At the transition-state theory on rev-vdW-DF2//r²SCAN+rVV10 level, the reaction HfCp2Cl2 → C10H9Cl2Hf* + H* (by C-H scission; HfCp2Cl2 = dichlorobis(cyclopentadienyl)hafnium) on clean (110) surface of molybdenum (lateral cell area 1.12 nm², under 10 Pa of gas) (remark: this method missed its lab check on sticking probabilities; from a constrained structure, not a true saddle; with estimated vibrations) shows a base-10 logarithm of the reverse rate coefficient in s⁻¹ at 250 °C of -5.3 and a log10 of the reactive sticking coefficient at 250 °C of 0.0. According to transition-state theory on optB88-vdW//r²SCAN+rVV10, the reaction MoO2Cl2 → MoOCl2* + O* at a full inhibitor layer of pyridine (bound by pyridine → C5H4N* + H*; 3.8 per nm²) on bare C54-TiSi2(001) (1.57 nm² cell, gas at 10 Pa) (remark: not checked against measurements; a lower path may exist; from a constrained structure, not a true saddle; the rate leaves out the wait in a deeper state, so may be far too fast; the slab has a lower form; the top may be a constrained point on the way into the layer; with estimated vibrations) has a base-10 logarithm of the reverse rate coefficient in s⁻¹ at 400 °C of 6.2. According to transition-state theory on r²SCAN+rVV10, the reaction O-H* + SiMe2(NMe2)2 → O-SiMe2(NMe2)* + HNMe2 (SiMe2(NMe2)2 = bis(dimethylamino)dimethylsilane) on disordered RuO2 on Ru(0001) with an OH density of 3.8 nm⁻² (ruthenium native-oxide model) (lateral cell area 1.57 nm², under 10 Pa of gas) (remark: this method missed its lab check on sticking probabilities; a higher saddle may lie on the way; its electronic state is in doubt; one patch of a glass that a learned potential made; with estimated vibrations) has a base-10 logarithm of the reverse rate coefficient in s⁻¹ at 250 °C of 11.6 and a log10 of the reactive sticking coefficient at 250 °C of 0.0. At the transition-state theory on optB88-vdW//r²SCAN+rVV10 level, the reaction MoF6 → MoF5* + F* at a full inhibitor layer of bis(dimethylamino)dimethylsilane (bound by SiMe2(NMe2)2 + H* → SiC4H12N* + C2H7N; 1.8 per nm²) on amorphous Al2O3 with 7.2 OH per nm² (1.11 nm² cell, gas at 10 Pa) (remark: not checked against measurements; from a constrained structure, not a true saddle; in the adsorbed product the ligand only bridges to the surface; one patch of a glass that a learned potential made; other bonds change too; the slab has a lower form; the top may be a constrained point on the way into the layer; with estimated vibrations) shows a base-10 logarithm of the reverse rate coefficient in s⁻¹ at 400 °C of -0.4. According to transition-state theory on optB88-vdW//r²SCAN+rVV10, the reaction MoOCl4 → MoOCl3* + Cl* at a full inhibitor layer of butanethiol (bound by BuSH → C4H9S* + ½ H2; 5.6 per nm²), less one molecule per cell, on bare TiN(100) (1.78 nm² cell, gas at 10 Pa) (remark: not checked against measurements; from a constrained structure, not a true saddle; other bonds change too; the inhibitors move aside, over an unknown barrier; the reference layer relaxed to a lower form; the top may be a constrained point on the way into the layer; with estimated vibrations) has a base-10 logarithm of the reverse rate coefficient in s⁻¹ at 400 °C of 8.5. According to transition-state theory on HSE06-D3(BJ)//r²SCAN+rVV10, the reaction N-H* + MoCl5 → N-MoCl4* + HCl on AlN(0001) fully covered by NH2 and NH3 in a 3:1 ratio, one per top Al site (lateral cell area 1.00 nm², under 10 Pa of gas) (remark: r2SCAN+rVV10 missed its lab check on sticking probabilities; a lower path may exist; a proton moves first, over the path's highest saddle; other bonds change too; the polar slab has an unscreened field) has a base-10 logarithm of the reverse rate coefficient in s⁻¹ at 250 °C of -5.3 and a log10 of the reactive sticking coefficient at 250 °C of -2.7. At the transition-state theory on rev-vdW-DF2//r²SCAN+rVV10 level, the reaction O-H* + Hf(NMe2)4 → O-Hf(NMe2)3* + HNMe2 (Hf(NMe2)4 = tetrakis(dimethylamido)hafnium) at a full inhibitor layer of trichloro(propyl)silane (bound by Si(nPr)Cl3 + H* → SiC3H7Cl2* + HCl; 2.5 per nm²) on amorphous HfO2 surface with an OH density of 6.7 nm⁻² (lateral cell area 1.19 nm², under 10 Pa of gas) (remark: not checked against measurements; a higher saddle may lie on the way; a surface atom is drawn up, over an unknown barrier; an unconfirmed saddle; one patch of a glass that a learned potential made; other bonds change too; with estimated vibrations) shows a base-10 logarithm of the reverse rate coefficient in s⁻¹ at 250 °C of 0.3. At the transition-state theory on ωB97M-V//r²SCAN+rVV10 level, the reaction APTES → SiC9H23NO3* (in which the surface's N-Si bond parts; APTES = (3-aminopropyl)triethoxysilane) on amorphous Si3N4 with surface densities of 4.3 NH2 and 4.3 NH per nm² (lateral cell area 1.16 nm², under 10 Pa of gas) (remark: r2SCAN+rVV10 missed its lab check on sticking probabilities; its edge-sharing tetrahedra may be unusually reactive; one patch of a glass that a learned potential made; other bonds change too; the slab has a lower form; with estimated vibrations) shows a base-10 logarithm of the reverse rate coefficient in s⁻¹ at 250 °C of -3.3.